First-principles data

orthorhombic Ba(NH₃)₂(BH₄)₂ (Pnc2)
functional: r2SCAN+rVV10
electrons per atom (filled shells, H 1s): 0.8
band centre from the valence band top (filled shells, H 1s): -3.07 eV

monoclinic BaBiZnF₇ (P2₁/c)
functional: r²SCAN
electrons per atom (filled shells, Zn 3d): 10
band centre from the valence band top (filled shells, Zn 3d): -3.05 eV
electrons per atom (filled shells, F 2p): 5.7
band centre from the valence band top (filled shells, F 2p): -2.45 eV

orthorhombic ordered Cs₀.₆Na₀.₄Cl (Immm)
functional: r2SCAN+rVV10
electrons per atom (filled shells, Cs 5p): 6.0
band centre from the valence band top (filled shells, Cs 5p): -6.13 eV
electrons per atom (filled shells, Cl 3p): 5.8
band centre from the valence band top (filled shells, Cl 3p): -0.72 eV

Zn₃B₇O₁₃F boracite
functional: r²SCAN
electrons per atom (filled shells, Zn 3d): 10
band centre from the valence band top (filled shells, Zn 3d): -4.06 eV
electrons per atom (filled shells, B 2p): 1.1
band centre from the valence band top (filled shells, B 2p): -5.55 eV
electrons per atom (filled shells, O 2p): 5.0
band centre from the valence band top (filled shells, O 2p): -3.35 eV

orthorhombic Zn(VO)₂(PO₄)₂ (Fdd2)
functional: r2SCAN+U
electrons per atom (filled shells, O 2p): 5.0
band centre from the valence band top (filled shells, O 2p): -3.87 eV

rhombohedral Ba₂LaBiO₆ (R3̄)
functional: r²SCAN
electrons per atom (filled shells, Ba 5p): 5.9
band centre from the valence band top (filled shells, Ba 5p): -10.58 eV
electrons per atom (filled shells, La 5d): 1.3
band centre from the valence band top (filled shells, La 5d): -1.88 eV
electrons per atom (filled shells, La 4f): 0.3
band centre from the valence band top (filled shells, La 4f): -0.91 eV

monoclinic CsNb₂PS₁₀ (Pc)
functional: r2SCAN+rVV10
electrons per atom (filled shells, Cs 5p): 6.0
band centre from the valence band top (filled shells, Cs 5p): -8.22 eV
electrons per atom (filled shells, Nb 4d): 4.0
electrons per atom (filled shells, P 3p): 2.8
electrons per atom (filled shells, S 3p): 4.4
band centre from the valence band top (filled shells, S 3p): -3.57 eV

CoNi9Ge2 (P4/mmm)
functional: r²SCAN
electrons per atom (filled shells, Ge 4p): 3.1
band centre from the Fermi level (filled shells, Ge 4p): -5.02 eV

hexagonal Ti₃Ir₃Ge₂Si (P6̄2m)
functional: r²SCAN
electrons per atom (filled shells, Ge 4p): 3.2
band centre from the Fermi level (filled shells, Ge 4p): -4.15 eV
electrons per atom (filled shells, Si 3p): 3.0
band centre from the Fermi level (filled shells, Si 3p): -4.91 eV

rhombohedral Ba₃TeO₆ (R3̄)
functional: r²SCAN
electrons per atom (filled shells, O 2p): 5.2
band centre from the valence band top (filled shells, O 2p): -1.65 eV

monoclinic CdMnH₂F₈ (C2/m)
functional: r2SCAN+U+rVV10
electrons per atom (filled shells, Cd 4d): 10
band centre from the valence band top (filled shells, Cd 4d): -5.25 eV
electrons per atom (filled shells, Mn 3d): 4.6
band centre from the valence band top (filled shells, Mn 3d): -3.51 eV
electrons per atom (filled shells, H 1s): 0.3
band centre from the valence band top (filled shells, H 1s): -6.02 eV

Tl3UCl6 (P21/c)
functional: r2SCAN+U
electrons per atom (filled shells, Tl 6s): 1.9
band centre from the valence band top (filled shells, Tl 6s): -5.31 eV
electrons per atom (filled shells, Tl 6p): 0.7
electrons per atom (filled shells, U 6d): 1.6
electrons per atom (filled shells, U 5f): 3.2
band centre from the valence band top (filled shells, U 5f): -0.08 eV